compound, system, theory, result
first transition state in the aqueous cleavage of the Si-Si bond of SiH(NH2)2-SiH3 (a cluster model of silicon-rich nitride) by water, "3 further explicit waters, in pure water, associative path; at this point: Si-O forms and 2 H transfers", ωB97M-V/SMD//B3LYP-D4, Si-Si Wiberg bond order (bond to the leaving group) 0.97; intrinsic atomic orbital charge on the central Si 1.06 e; intrinsic atomic orbital charge on the leaving Si 0.39 e; Si-O Wiberg bond order (forming bond) 0.04
the second transition state in the aqueous cleavage of the Si-Si bond of SiH2(NH2)-SiH3 (a cluster model of silicon-rich nitride) by F⁻, "3 further explicit waters, etchant at 1 mol/L, associative path; at this point: H transfer", ωB97M-V/SMD//B3LYP-D4, Si-Si Wiberg bond order (bond to the leaving group) 0.95; intrinsic atomic orbital charge on the central Si 0.86 e; intrinsic atomic orbital charge on the leaving Si 0.31 e
intermediate in the aqueous oxidation of SiH2(SiH3)-SiH3 (a cluster model of silicon) by HO2⁻ at the Si-Si bond, "6 further explicit waters, etchant at 1 mol/L, multistep oxidation; at this point: with the bond whole", ωB97M-V/SMD//B3LYP-D4, Si-Si Wiberg bond order (bond to the leaving group) 0.93; intrinsic atomic orbital charge on the central Si 0.14 e; intrinsic atomic orbital charge on the leaving Si 0.53 e
intermediate in the aqueous cleavage of the Si-Si bond of Si(SiH3)F2-SiH3 (a cluster model of silicon) by F⁻, "no further explicit waters, etchant at 1 mol/L, associative path; at this point: adduct", ωB97M-V/SMD//B3LYP-D4, Si-Si Wiberg bond order (bond to the leaving group) 0.91; intrinsic atomic orbital charge on the central Si 1.25 e; intrinsic atomic orbital charge on the leaving Si 0.29 e
the second intermediate in the aqueous oxidation of the Si-Si bond of SiH2(OH)-SiH3 (a cluster model of silicon) by H2O2 with F⁻, "3 further explicit waters, etchant at 1 mol/L, its parts already together, multistep oxidation; at this point: adduct", ωB97M-V/SMD//B3LYP-D4, Si-Si Wiberg bond order (bond to the leaving group) 0.96; intrinsic atomic orbital charge on the central Si 0.84 e; intrinsic atomic orbital charge on the leaving Si 0.32 e
the first intermediate in the aqueous cleavage of the Si-Si bond of Si(SiH3)F2-SiH3 (a cluster model of silicon) by F⁻, "2 further explicit waters, etchant at 1 mol/L, associative path; at this point: adduct", ωB97M-V/SMD//B3LYP-D4, Si-Si Wiberg bond order (bond to the leaving group) 0.92; intrinsic atomic orbital charge on the central Si 1.22 e; intrinsic atomic orbital charge on the leaving Si 0.32 e